SmPd2Pb (Fm-3m, #225) was studied in r2SCAN, where its E_form equals -0.73 eV/atom.